First-principles data

CsSr₂O₆I [R3̄, no. 148] by SevenNet-l3i5+D3(BJ) (machine-learned potential) -> formation energy -1.8 eV per atom
K₂PtSb₂ [Cmcm, no. 63] by MACE-MPA-0+D3(BJ) (machine-learned potential) -> bulk modulus 25 GPa